DFT results

Within MACE-MPA-0 (machine-learned potential), FeLaS3 (R3m) (at 4.5 GPa) (remark: doubtful: it relaxed to a cell whose proportions differ from the given one's by over 8%) is found to have a volume of 19 Å³ per atom.